Calculated properties

1. LiGaSeS in I2₁2₁2₁, No. 24: AM05 (remark: doubtful: it includes the strain energy of another functional's geometry) energy of mixing from LiGaS2 and LiGaSe2 in the I-42d structure 4.468 meV/atom